Within MACE-MPA-0 (machine-learned potential), V4NbN5 (space group R-3m) is found to have an elastic modulus C44 of 129.2 GPa, a Voigt-Reuss-Hill Poisson ratio ν_VRH of 0.339, a longitudinal wave velocity of the polycrystalline aggregate of 7.728 km s⁻¹, a transverse elastic wave velocity in the polycrystal of 3.813 km s⁻¹ and an elastic Debye temperature θ_D of 612.9 K.
Cu2SeTe (space group P-6m2) (-1.6% uniaxial strain along [0001]) was studied in PET-OMAD-S (machine-learned potential), where its cell volume per atom equals 18.1 Å3/atom.
Ge2 Mn3 Ru3 (space group Amm2) (cell parameters taken from Mn3Co3Ge2) was studied in PBE, where its average nearest-neighbor distance equals 2.483 Å and its average distance from the Ru site to its 12 nearest neighbors equals 2.559 Å.
Within WC, As1 Mn1 (space group P6_3/mmc) is found to have a near-Fermi-level density of states (DOS, window half-width ≈ 0.2 eV) of 0.727 states/eV per atom, a mean magnitude of the group velocity on the Fermi surface of 3.307 10⁵ m/s, a DOS spin polarization near E_F of -16.20 % and a maximum spin magnetic moment on a single atom of 2.499 μB. As measured, it has an ordered moment of 3.4 μB (NiAs type, for Mn).
Au1 Ho1 Sn1 (space group F-43m) (ε_biax = +2% in the (001) plane) was studied in MACE-MPA-0 (machine-learned potential), where its strain energy E_s equals 8.518 meV atom⁻¹ and its mean in-plane stress σ_∥ (positive = tensile) equals 2.706 GPa.
Pt8Ge3Si5 (space group Cm) was studied in PBEsol, where its near-Fermi-level density of states (DOS, window half-width ≈ 0.4 eV) equals 0.250 states/eV per atom.
Al6 C10 Hf3 V3 (space group P-3m1) (ε_biax = -0.75% in the (0001) plane) was studied in PBEsol, where its cell volume per atom equals 10.7 Å3/atom.
Within rigid-ion Morse (force field), TiGeO4 (space group P21/c) (-3% uniaxial strain along [100]) is found to have a cell volume per atom of 9.8 Å3/atom.
Within GW (G0W0 from PBE), C1 Mg3 Te1 (space group Pm-3m) (ε_biax = +1.6% in the (001) plane) is found to have a calculated E_g of 1.08 eV.
Hf2N2O (space group C2/c) (-3% biaxial strain in the (001) plane, other dimensions held) was studied in PBEsol, where its strain energy E_s equals 46.33 meV atom⁻¹ and its mean in-plane stress σ_∥ (positive = tensile) equals -21.30 GPa.
A sheet of HfMoSe2Te2 was studied in PBEsol, where its E_f equals -0.59 eV per atom.
Fe1 O3 Sb1 (space group R3c) was studied in PBEsol, where its net spin moment equals 0.00 μB per atom.
Mo1 W2 (space group Cmme) was studied in PBEsol, where its calculated E_g equals 0.00 eV.
Within PBEsol, Al1 Ga1 In1 Sb3 (space group Imm2) (ε_biax = +2% in the (100) plane) is found to have a maximum first-shell Al–neighbour separation r_max of 2.713 Å and a strain along the (100) plane normal of -1.174 %.
Within PET-OMAD-S (machine-learned potential), Al2 Cd1 Pt1 (space group P-3m1) is found to have a G_Hill of 21.78 GPa, a Young's modulus (Voigt–Reuss–Hill average) of 58.08 GPa, an elastic modulus C11 of 97.76 GPa, an elastic modulus C12 of 3.64 GPa, an elastic modulus C13 of 44.53 GPa and an elastic modulus C33 of 209.1 GPa.
Within PBE+U, Ag1 Na3 Ni1 O3 (space group Cc) is found to have an E_f of -1.15 eV per atom.
Cu3 Ru1 (space group P4/mmm) was studied in LAK, where its near-Fermi-level density of states (DOS, window half-width ≈ 0.2 eV) equals 0.751 states/eV per atom and its mean magnitude of the group velocity on the Fermi surface equals 4.421 10⁵ m/s.
Within PBE0, YSc2InN4 (space group C2/m) is found to have a calculated E_g of 2.69 eV.
Within SevenNet-0 (machine-learned potential), Ag1 Ga2 Hf1 (space group P4/mmm) ((001)-plane biaxial strain: +3%, cell clamped out of plane) is found to have a strain energy E_s of 18.49 meV atom⁻¹ and a mean in-plane stress σ_∥ (positive = tensile) of 5.232 GPa.
Within SevenNet-0 (machine-learned potential), Cs1 O6 Ti2 Y1 (space group P4/mmm) (remark: without LO-TO splitting) is found to have a highest-frequency Γ mode without LO–TO splitting of 755 1/cm.
Within SevenNet-l3i5 (machine-learned potential), Cd1 N2 Sn1 (space group P3m1) (remark: without LO-TO splitting) is found to have a highest-frequency Γ mode without LO–TO splitting of 631 1/cm.
Ca1 O8 Ti4 (space group R-3m) was studied in optB88-vdW, where its maximum spin magnetic moment on a single atom equals 0.454 μB.
Ge9 Si1 (space group Imm2) ((100)-plane biaxial strain: -1.5%, cell clamped out of plane) was studied in PBEsol, where its mean in-plane stress σ_∥ (positive = tensile) equals -2.892 GPa.
Within HSE06@PBE, spinel ZnGa2O4 (space group Fd-3m) is found to have a calculated min. direct gap of 4.469 eV.
AlB2-type VB2 was studied in LDA, where its near-Fermi-level density of states (DOS, window half-width ≈ 0.2 eV) equals 0.416 states/eV per atom and its mean magnitude of the group velocity on the Fermi surface equals 4.837 10⁵ m/s.
C5 Mo1 Nb2 Ta2 (space group R-3m) (ε_biax = +1% in the (0001) plane) was studied in PET-MAD-S 1.6 (machine-learned potential), where its cell volume per atom equals 11.2 Å3/atom.
α-BiB3O6 ((100)-plane biaxial strain: +2.25%, cell clamped out of plane) was studied in PBEsol (remark: doubtful), where its hole effective mass (harmonic mean over directions) equals 1.681 mₑ.
Al2 As1 Ga2 P3 (space group Pm) (1 GPa) was studied in HSE06@PBE, where its calculated min. direct gap equals 2.136 eV.
Within PBEsol, Ba1 Hg2 S7 Si2 (space group Pc) is found to have a density of 4.196 g/cm3, an average nearest-neighbor distance of 2.277 Å, an a of 6.670 Å, a lattice parameter b of 7.480 Å, a unit-cell edge length c of 14.11 Å and a conventional unit-cell parameter β of 112.9 °.
Mo2 S1 Se7 W2 (space group P3m1) (ε_biax = -1% in the (0001) plane) was studied in GFN1-xTB (tight binding), where its hole effective mass (harmonic mean over directions) equals 1.319 mₑ, its strain energy E_s equals 2.173 meV atom⁻¹ and its mean in-plane stress σ_∥ (positive = tensile) equals -1.868 GPa.
Within PBEsol, Ba2 O6 Ti1 Zr1 (space group Amm2) (ε_biax = +1.5% in the (001) plane) is found to have an electron effective mass of 0.72 mₑ.
Ag3 Ga3 Ta1 Y1 (space group P-4m2) (ε_biax = +0.5% in the (110) plane) was studied in r²SCAN, where its strain along the (110) plane normal equals -0.475 %.